Calculated properties

A neutral Se atom on P's site in H:InP(001)-2×2 (one H on each dimer, 1.39 nm² cell) was studied in rev-vdW-DF2//r2SCAN+rVV10 (remark: r2SCAN+rVV10 missed its lab check; the dopant has lost some of that site's bonds), where its segregation energy from the ninth atomic layer to the top atomic layer (a threefold site next to one anion) (negative if favourable) equals -0.25 eV.
A neutral Bi atom on P's site in H:GaP(001)-2×2 (one H on each dimer, 1.18 nm² cell) was studied in HSE06-D3(BJ)//r2SCAN+rVV10 (remark: r2SCAN+rVV10 missed its lab check), where its segregation energy from the ninth atomic layer to the top atomic layer (a threefold site next to one anion) (negative if favourable) equals -1.45 eV, its energy change on moving the solute from the ninth to the third atomic layer (negative if favourable) equals -0.71 eV, its segregation energy from the ninth to the fifth atomic layer (negative if favourable) equals -0.06 eV and its segregation energy, atomic layer 9 → atomic layer 7 (negative values favor segregation) equals -0.15 eV.